1. alpha-PbO2-type GeO2 (Pbcn): revPBE (remark: doubtful: it includes the strain energy of another functional's geometry) ΔE_f -1.38 eV atom⁻¹ [lab value: GeO2 (phase not stated): formation enthalpy -580 kJ/mol (298 K)]
2. ZnTiO2Cl2, Br substituting for Cl (next to 2 Ti) in a sheet, site fraction 1/8: SCAN (remark: doubtful) ionisation energy 7.79 eV
3. Hf2NbN3 (Immm): GGA-PBEsol a 3.160 Å, length of lattice vector b 4.450 Å, lattice parameter c 9.501 Å, ρ 12.23 g/cm^3, mean nearest-neighbour distance 2.217 Å, smallest interatomic separation 2.209 Å
4. LiNO3 (R-3c): MACE-MPA-0+D3(BJ) (machine-learned potential) mean atomic volume 10.0 Å³/atom
5. SnGeSi6O16 (C2): GGA-PBE conduction-band effective mass 0.87 m_0
6. Li3NbS4 (P-43m), Cu substituting for Li, 1 in 12: GGA-PBEsol computed max. energy gap near E_F 2.240 eV, computed energy gap between occupied and unoccupied states 2.240 eV
7. L10 PdZn (P4/mmm), (101) surface, 4.4 Å film: LDA (remark: doubtful: it includes the strain energy of another functional's geometry) surface energy γ 1.57 J/m2
8. Hg, slab model of the (001) surface, ~8 Å thick, outermost Hg replaced by Zn: GGA-PBE electron work function 4.10 eV